Simulation summary

formula & space group & case & functional & remark & result \\
\hline
CaPS3 & - & neutral Ca vacancy in a sheet, 40-atom cell, from the pure elements & r2SCAN meta-GGA & - & formation energy 7.42 eV \\
BaAu3Si & R3m & - & r2SCAN meta-GGA & - & density of electronic states g(E) within roughly 0.2 eV on either side of the Fermi level 0.296 states/eV per atom \\
Pb2O3 (001) & Pnma & film thickness 11.7 Å & mBEEF & doubtful: the cells may differ in a second way, such as a distortion that only some of them made, so their differences needn't come from the stated change & valence band maximum below the vacuum level 5.39 eV \\
Ti3Al & P63/mmc & yttrium substituting for titanium, 1/18 substitution & HSE06 hybrid DFT & doubtful: it includes the strain energy of another functional's geometry & ΔE_sub 1.43 eV \\
BaRhCu2 (11-20) & R-3m & film thickness 4.3 Å & DFT (PBEsol) & - & work function Φ 3.69 eV \\
Rh2AuIn & P4/mmm & gallium substituting for gold, doped with 25% gallium & LAK & - & density of electronic states g(E) within roughly 0.4 eV on either side of the Fermi level 0.700 states/eV per atom \\
Sr7Au3 & P63mc & barium substituting for strontium (site 1 of 3), doped with 3.57% barium & DFT (PBEsol) & - & density of electronic states g(E) within roughly 0.4 eV on either side of the Fermi level 0.814 states/eV per atom \\
CoNi (11-20) & P-6m2 & film thickness 7.4 Å & DFT (PBEsol) & - & calculated bandgap 0.00 eV \\